1. α-cristobalite SiO2(101) with 4.9 single silanols per nm², C atom (in C2H6AlO; bonded to 2 H, C and Al) of the adsorbed product of the step O-AlEt2* + H2O → O-AlEt(OH)* + C2H6 (earlier: AlEt3 monomer binds at O-H and loses Et as C2H6), coverage 0.61 per nm²: HSE06 ΔSCF on r2SCAN+rVV10 geometries (remark: its lab check passed, but had no case like this; the product may have lower forms) core-level C 1s binding energy (from the vacuum level of the adsorbate-free surface, calibrated to one measured line) 289.13 eV
2. amorphous Al2O3 surface with OH at an areal density of 7.2 nm⁻², surface O atom (bonded to 2 Al; 2.2 Å below the adsorbate-free surface's top heavy atom) beside reacted MoF6 (split into F5MoO (with O from the slab, with no bond to the surface) and F (on Al)), adsorbate coverage of 0.90 per nm²: r2SCAN ΔSCF on r2SCAN+rVV10 geometries (remark: its lab check passed, but had no case like this; one small patch, and a learned potential made the glass; the surface is metastable, as it has a lower form; includes a rearrangement of the slab; other products may be lower) core-level O 1s binding energy (from the vacuum level of the adsorbate-free surface, calibrated to one measured line) 535.47 eV, core-level O 1s binding-energy shift (relative to the substrate's own line) -0.56 eV, initial-state part of the O 1s shift (relative to the substrate's own line) -0.60 eV, final-state (screening) part of the O 1s shift (relative to the substrate's own line) 0.04 eV